Simulation summary

When CH₂C* → CH₂* + C* on Si-terminated tetragonal MoSi₂(112) is calculated with r2SCAN+rVV10//rev-vdW-DF2 (remark: the same calculation in rev-vdW-DF2 missed its lab check; the surface itself rearranges; the saddle has no imaginary mode on a rigid slab), the E_TS − E_IS, with the adsorbed reactant as initial state is 1.37 eV.
When the reaction CHCHCHCHC* → CHCHC* + C2H2* on Si/Ti-terminated C54-TiSi2(131) (axes a < b < c) is calculated with rev-vdW-DF2 (remark: this method missed its lab check; the barrier may be too low, as DFT didn't follow the whole path), the E_TS − E_IS, with the adsorbed reactant as initial state is 1.23 eV.
We ran r2SCAN+rVV10//rev-vdW-DF2 on (CH₃)₂NNH₂* → N(CH₃)₂* + NH₂* on PF₃-precovered Mo(110) (3.6 PF₃/nm²) (lateral cell area: 1.12 nm²) (remark: the same calculation in rev-vdW-DF2 missed its lab check on clean surfaces' barriers) and found that its E_TS − E_IS, with the adsorbed reactant as initial state is 0.57 eV and its transition-state energy relative to that on the clean surface, both referenced to the gas phase is -0.31 eV.
We ran optB88-vdW//rev-vdW-DF2 on the reaction Pt(CH3)2(CO)2* → Pt(CH2)(CH3)(CO)2* + H* on Si-terminated PtSi(011) (axes b < a < c) precovered with 5.7 I per nm² (1.58 nm² cell) (remark: the same calculation in rev-vdW-DF2 missed its lab check on clean surfaces' barriers; the surface itself rearranges) and found that its E_TS − E_IS, with the adsorbed reactant as initial state is 2.63 eV and its apparent activation energy relative to the gas-phase reactant is 2.03 eV.
When Me-amd loss from adsorbed Rh(Me-amd)(CO)₂ on Rh(111), giving adsorbed Rh(CO)₂ and adsorbed Me-amd (Me-amd: N,N'-dimethylacetamidinate) is calculated with RPBE//rev-vdW-DF2 (remark: a ligand is bound by another atom than usual), the E_TS − E_IS, with the adsorbed reactant as initial state is 0.38 eV.
We ran r2SCAN+rVV10//rev-vdW-DF2 on the reaction ZrCp2Cl* → ZrCpCl* + (Cp)* on Al-terminated D023-ZrAl3(110) (remark: the same calculation in rev-vdW-DF2 missed its lab check; the barrier may be far too high, as the path may not begin at the reactant's lowest pose) and found that its E_TS − E_IS, with the adsorbed reactant as initial state is 0.75 eV.
We ran RPBE//rev-vdW-DF2 on SiH₃Cl* dissociation to SiH₃* + Cl* on the Ni/Si termination of NiSi(111), EtCp-precovered at 1.9 nm⁻² (lateral cell area: 1.54 nm²) (remark: an adsorbed state may be short-lived; the reactant is unbound in this method, so this means little) and found that its E_TS − E_IS, with the adsorbed reactant as initial state is 0.16 eV.
When the reaction Ru(cymene)(tmm)* → Ru(cymene)* + tmm* on Ru(0001) precovered with 3.8 NH per nm² (1.59 nm² cell, cymene: p-cymene, tmm: trimethylenemethane) is calculated with rev-vdW-DF2 (remark: this method missed its lab check on clean surfaces' barriers; the path may rise further; only an estimate, as no saddle converged), the E_TS − E_IS, with the adsorbed reactant as initial state is 1.37 eV and the apparent activation energy relative to the gas-phase reactant is 0.40 eV.